compound & symmetry & system & theory & remark & result \\
\hline
monoclinic HfO2 & - & nearest-neighbor Lu_Hf–S_O pair, charge 0, spin 1/2, on the O site with 3 Hf at a mean 2.08 Å, about C1 symmetry, nucleus: Hf with 6 O at 2.05 to 2.23 Å and 1 S at 2.44 Å, 2.44 Å from the atom with the most spin & HSE06 & this charge is never the stable one; the isotropic part lacks core polarization & ¹⁷⁷Hf principal hyperfine coupling constant (smallest in magnitude) 3.76 MHz; ¹⁷⁷Hf A-tensor eigenvalue of intermediate magnitude 4.49 MHz; ¹⁷⁷Hf principal hyperfine coupling constant (largest in magnitude) 12.6 MHz \\
CoSi2 & Fm-3m & interstitial B, most stable site, B takes a site of Co and pushes that atom out, B next to 8 Si, host Co displaced off the lattice sites & r²SCAN & - & minimum B-Si distance 2.19 Å; d(B–V_Co) with the vacancy at the nearest ideal Co site 0.05 Å \\
wurtzite BeO & P6_3mc, #186 & H_i center, μ_tot(q = +1) = 0 μB, μ_tot(q = 0) = 1 μB, q = 0 in a metastable atomic configuration & HISS & one charge is never the lowest (negative U); such values missed their lab check & reorganisation energy λ for q = +1, starting at the q = 0 equilibrium geometry 3.82 eV; Huang–Rhys factor S for relaxation in charge state +1 from the geometry of charge state 0 36; effective phonon frequency ħΩ for charge state +1 in the +1/0 configuration coordinate diagram 104 meV; reorganisation energy λ for q = 0, starting at the q = +1 equilibrium geometry 3.13 eV; Huang–Rhys factor S for relaxation in charge state 0 from the geometry of charge state +1 35; effective phonon frequency ħΩ for charge state 0 in the +1/0 configuration coordinate diagram 85 meV \\
surface reaction CHCHCH_ads → C2H2_ads + CH_ads over Co(0001) & - & - & rev-vdW-DF2 & not checked against measurements & ΔE_r (each adsorbed species calculated separately) -0.31 eV \\